{"formula": "rutile tin dioxide (0 0 1)", "case": "4.9 Å slab", "xc": "MACE-MPA-0 (machine-learned potential)", "surface energy [J/m²]": 1.97}
{"formula": "monoclinic Na₆ZnGe₂ (0 1 0)", "sg": "C2/m, no. 12", "case": "5.2 Å slab", "xc": "PBEsol", "surface energy [J/m²]": 0.33}